DFT results

Compound & Symmetry & System & Method & Remark & Result \\
\hline
amorphous In-Ga mixed oxide with a molar In-to-Ga ratio of 1:5 & - & Ga atom (bonded to 4 O; 3.95 Å from the defect) at an O vacancy holding two H (charge 0; as two H on metals; the missing O was bonded to 1 In and 3 Ga; nearest metals Ga at 2.1 Å, Ga at 2.1 Å, In at 2.3 Å, Ga at 2.8 Å and In at 3.5 Å) & HSE06 on r2SCAN geometries & such values missed their lab check; a learned potential made the glass & nuclear quadrupole coupling constant C_Q of ⁷¹Ga -19.7 MHz \\
non-crystalline In–Ga–Zn oxide with [In]:[Ga]:[Zn] = 1:2:1 & - & Zn atom (bonded to 4 O; 3.41 Å from the defect) at an O vacancy (charge 0; the missing O was bonded to 3 Ga; nearest metals Ga at 1.6 Å, Ga at 1.6 Å, Ga at 2.4 Å, Ga at 3.2 Å and Zn at 3.4 Å) & r2SCAN meta-GGA & such values missed their lab check; a learned potential made the glass & ⁶⁷Zn C_Q -14.2 MHz; electric field gradient asymmetry parameter 0.73 \\
InGaZnO$_{4}$ in the amorphous phase & - & Zn atom (bonded to 4 O; 2.71 Å from the defect) at an O vacancy holding two H (charge +2; as one H on metal and a hydroxyl; the missing O was bonded to 2 In, 1 Ga and 1 Zn; nearest metals In at 2.0 Å, Zn at 2.1 Å, Ga at 2.3 Å, In at 2.8 Å and Zn at 3.2 Å) & LAK on r2SCAN geometries & such values missed their lab check; a learned potential made the glass & ⁶⁷Zn C_Q -22.0 MHz \\
reaction MoHCp2* → MoH(Cp)* + (Cp)* on Mo(110) & - & - & harmonic transition-state theory on optB88-vdW//rev-vdW-DF2 & the same calculation in rev-vdW-DF2 missed its lab check on barriers; the saddle has no imaginary mode on a rigid slab & log10(k$_{f}$/s⁻¹) at 200 °C 10.3; log10(k$_{f}$/s⁻¹) at 300 °C 10.8; log10(k$_{f}$/s⁻¹) at 400 °C 11.1; lg(k$_{rev}$/s⁻¹) at 300 °C, site-normalised, unit coverages 8.4 \\
single Au atom on free-standing graphene with a mono-H-terminated divacancy (4 rim atoms, one H each) & - & - & HSE06+rVV10 on r2SCAN+rVV10 geometries & the same calculation in r2SCAN+rVV10 missed its lab check & −ΔE$_{ads}$ at the most stable site, relative to the free atom 0.70 eV; saddle-point energy for passing through, measured from the free-atom limit 1.52 eV; most favourable site energy, adatom on the perfect sheet taken as zero -0.39 eV; E$_{TS}$ for penetration vs. adatom on the pristine sheet 1.83 eV \\
amorphous Ga-Zn oxide (Ga:Zn = 1:2) & - & O atom (bonded to 1 Ga and 2 Zn; 3.75 Å from the defect) at interstitial H (charge +1; as a hydroxyl; nearest metals Ga at 2.4 Å, Zn at 2.5 Å, Zn at 2.6 Å, Ga at 2.8 Å and Zn at 3.1 Å) & LAK on r2SCAN geometries & such values missed their lab check; a learned potential made the glass; the sign means little, as η is near 1 & ¹⁷O QCC (C_Q) -4.67 MHz \\
Si$_{3}$Ge (space group P-4m2) in which Al replaces 2.08% of the Ge atoms (2.5×10²⁰ cm⁻³) & - & ordered alloy, neutral dopants in a periodic supercell, undoped r2SCAN lattice parameters, without SOC & r2SCAN meta-GGA & not checked against measurements & free-hole-to-acceptor ratio p/N$_{A}$ 1 \\
Rh-Bi compound RhBi$_{3}$ & Pnma, orthorhombic & relaxed using the r2SCAN functional, b the shortest axis and c the longest & DFT (PBEsol) & without dispersion, so weakly bound layers or chains may lie too far apart & ballistic conductance per unit area across the (001) plane 0.289 ×10¹⁵ S/m²; ballistic conductance per unit area across the (100) plane 0.271 ×10¹⁵ S/m²; ballistic conductance per unit area across the (010) plane 0.435 ×10¹⁵ S/m²; ballistic conductance per unit area across the (110) plane 0.413 ×10¹⁵ S/m²; ballistic conductance per unit area across the (101) plane 0.287 ×10¹⁵ S/m²; ballistic conductance per unit area across the (011) plane 0.417 ×10¹⁵ S/m² \\
cyclo[C(CH$_{3}$)CH$_{2}$CH$_{2}$CH$_{2}$CH] on Si-terminated PtSi(011) (axes b < a < c) & - & - & detailed balance with unit sticking on rev-vdW-DF2 & this method missed its lab check on binding energies & log10 k$_{des}$ (s⁻¹) at 200 °C 0.2; log10 k$_{des}$ (s⁻¹) at 300 °C 3.4; log10 k$_{des}$ (s⁻¹) at 400 °C 5.6 \\
baddeleyite (ZrO$_{2}$) & - & point defect N$_{i}$ & DD-RSH-CAM & - & nearest-neighbour N–O distance, charge state +3 1.22 Å; nearest-neighbour N–O distance, charge state +2 1.32 Å; nearest-neighbour N–O distance, charge state +1 1.40 Å; nearest-neighbour N–O distance, charge state 0 1.35 Å; nearest-neighbour N–O distance, charge state -1 1.43 Å \\
Sn single atom on pristine 1H-phase MoTe$_{2}$ monolayer, free-standing & - & where the adatom comes to rest & r2SCAN+rVV10 & this method missed its lab check & normal distance to the central plane of the 2D layer 4.56 Å \\
OH-covered Cu$_{2}$O(100) (5.6 bridging OH per nm²), a model for native Cu oxide & - & reaction Hf(OiPr)4 → Hf(OiPr)3* + OiPr* (with further changes of bonds; Hf(OiPr)4 = tetraisopropoxohafnium), 10 Pa gas pressure, 1.43 nm² cell & transition-state theory on optB88-vdW//r2SCAN+rVV10 & r2SCAN+rVV10 missed its lab check on sticking probabilities; a lower path may exist; crowded by its periodic images; includes a rearrangement of the surface; other bonds change too; the product can fall back, so it assumes a further step that takes 1 s; with estimated vibrations & log10 of the net rate per site in s⁻¹ at 150 °C, ignoring competing reactions 0.8; log10 of the net rate per site in s⁻¹ at 250 °C, ignoring competing reactions -1.0; log10 of the net rate per site in s⁻¹ at 350 °C, ignoring competing reactions -3.7; log10 of the net rate per site in s⁻¹ at 450 °C, ignoring competing reactions -5.6 \\